Simulation summary

Calculations on the point defect Ir_Ru⁰ in NbMnRuIr in F-43m (32-atom cell, from the pure elements) with HSE06 (remark: doubtful: it includes the strain energy of another functional's geometry) yield an E_form of 0.04 eV.

With PET-OMAD-S (machine-learned potential), we obtain for the (110) B2 ScPt surface in Pm-3m (9.2 Å film) a surface formation energy of 1.22 J/m².

Calculations on a neutral Cu interstitial in Ba2ZrGeO6 in Fm-3m (40-atom cell, from the pure elements) with HSE06 (remark: doubtful: it includes the strain energy of another functional's geometry) yield an E_form of 7.29 eV.

Calculations on the point defect S_Pb⁰ in MgPb2S3 in Immm (30-atom cell) with r2SCAN yield an average outward breathing displacement of the defect's nearest neighbours of -0.051 Å and a largest displacement magnitude among host-lattice atoms of 0.568 Å.

Calculations on the (110) surface of Co2ZnAl3 in P4/mmm (6.1 Å film) with r2SCAN yield a work function of 4.63 eV.

With LDA, we obtain for the (110) Cd2ZnSSe2 surface in Cmc21 (18.6 Å film) an E_vac − E_CBM of 4.99 eV.

Calculations on the (100) RuWO5 surface in Pmma (3.8 Å film) with PBEsol yield a work function of 4.74 eV.

With optB88-vdW, we obtain for the point defect S_Cu⁰ in BaCu3S3 in R-3 (28-atom cell, from the pure elements) (remark: doubtful: it includes the strain energy of another functional's geometry) an E_form of 1.69 eV.